Calculated properties

Q: What does HSE06 give for palladium replacing silicon in 4H-silicon carbide (4H polytype, charge -2, spin 1, on the hexagonal site of Si, about C3v symmetry, nucleus: C with 4 Si at 1.87 to 1.90 Å, 4.77 Å from the atom with the most spin, mean of 6 alike) (remark: the ground state is unsure)?
A: The isotropic ¹³C hyperfine coupling constant is 8.46 MHz, the dipolar part of the ¹³C hyperfine interaction, (A∥ − A_iso)/2 is 1.44 MHz, the net spin within the atom's Voronoi cell is 0.026 electrons, the s contribution to the site's PAW-sphere spin magnetisation is 0.003 electrons and the p-projected spin magnetization within the atom's PAW sphere is 0.015 electrons.

Q: What does PBEsol on r2SCAN+rVV10 geometries give for a freestanding (111)-oriented ZrO₂ thin film 10 cation layers thick, cut from the ferroelectric orthorhombic Pca2_1 phase (polar axis c, with 4 H2O taken up on each face and 1 × (H⁺ taken off on the positive face and H⁺ added on the negative face) per 46 Å² cell) (remark: not checked against measurements; the bare film is only metastable)?
A: The H₂O adsorption energy per cell relative to the bare film (negative = favorable) is -10.492 eV.